First-principles data

## SiO2 on 4H-SiC(1-100), O atom (bonded to 2 Si at 1.62 to 1.66 Å with an angle of 118°; bonded to the added Si; 1.6 Å into the amorphous SiO2 from the interface) at Si on C's site (charge +1; spin moment 1 μB; 0.3 Å into the amorphous SiO2 from the interface) in a stack
HSE06 results
remark: one small model of the interface
oxygen partial atomic charge (IAO scheme, ground state): -0.86 e